Computed values

| formula | space group | case | theory | remark | result |
|---|---|---|---|---|---|
| monoclinic HfO2 | P21/c | Al on Hf's site next to Sr on Hf's site, in its lowest form at each charge | DD-r2SCAN | not checked against measurements | lowest principal value of the elastic dipole (positive if it expands the crystal) (charge -3, Fermi level at the valence band top) 2.2 eV; middle principal value of the elastic dipole (positive if it expands the crystal) (charge -3, Fermi level at the valence band top) 11.8 eV; highest principal value of the elastic dipole (positive if it expands the crystal) (charge -3, Fermi level at the valence band top) 29.7 eV |
| 4H-silicon carbide | - | O_C-Sc_Si, most stable geometry for each charge state | r²SCAN | not checked against measurements | lowest principal value of the elastic dipole (positive if it expands the crystal) (charge -1, Fermi level at the valence band top) 7.5 eV; middle principal value of the elastic dipole (positive if it expands the crystal) (charge -1, Fermi level at the valence band top) 9.4 eV; highest principal value of the elastic dipole (positive if it expands the crystal) (charge -1, Fermi level at the valence band top) 30.3 eV |